Simulation summary

* ordered MgTe0.5Se0.5 [R3m]: Boltzmann equation in r2SCAN off-diagonal fraction κ_OD/κ_L at room temperature (BTE, r2SCAN) 0.46 %, lattice thermal conductivity anisotropy ratio κ_max/κ_min at room temperature (BTE, r2SCAN) 1.24, smallest principal value of the lattice thermal conductivity tensor at room temperature from the Boltzmann transport equation with r²SCAN 11.33 W/(m K), mean relative phonon linewidth at room temperature (BTE, r2SCAN) 0.83 %, lattice thermal conductivity (κ_xx + κ_yy + κ_zz)/3 at room temperature (r2SCAN, BTE) 13.18 W/(m K)